We ran r2SCAN + transition-state theory on doubly H-occupied O vacancy in low-density a-InGaZnO₄, ρ = 5.53 g cm⁻³ (site mean) (remark: a learned potential made the glass; not checked against measurements) and found that its log10 of the lowest-barrier hop's rate per second (charge 0, from two H on metals to one H on metal and a hydroxyl, at 100 °C) is -5.8, its log10 of the lowest-barrier hop's rate per second (charge 0, from two H on metals to one H on metal and a hydroxyl, at 250 °C) is -0.4 and its log10 of the lowest-barrier hop's rate per second (charge 0, from two H on metals to one H on metal and a hydroxyl, at 400 °C) is 2.7.

We ran r2SCAN on Ge on Si's site next to a vacancy of Si in alpha-quartz SiO2 (space group P3221) (charge 0) and found that its Bader charge of O (one atom 1.0 Å from the defect's centre) is -1.42 e, its Bader charge of O (one atom 1.7 Å from the defect's centre) is -0.05 e, its Bader charge of O (mean over 2 atoms 2.1 Å from the defect's centre) is -0.80 e, its Bader charge of Si (one atom 2.5 Å from the defect's centre) is 3.25 e, its Bader charge of O (one atom 2.9 Å from the defect's centre) is -1.44 e and its Bader charge of O (one atom 3.0 Å from the defect's centre) is -1.45 e.